{"formula": "orthorhombic VAuZn intermetallic", "sg": "Cmcm", "xc": "DFT (r2SCAN)", "E_f [eV per atom]": -0.2}
{"formula": "tetragonal SrAl2Sn2 intermetallic", "sg": "I4/mmm", "xc": "DFT (r2SCAN)", "Al 3p PDOS per atom integrated over occupied states": 2.0, "occupied Al 3p band centre relative to EF [eV]": -4.49, "Sn 5s PDOS per atom integrated over occupied states": 1.5, "occupied Sn 5s band centre relative to EF [eV]": -7.30, "Sn 5p PDOS per atom integrated over occupied states": 3.2, "occupied Sn 5p band centre relative to EF [eV]": -2.90}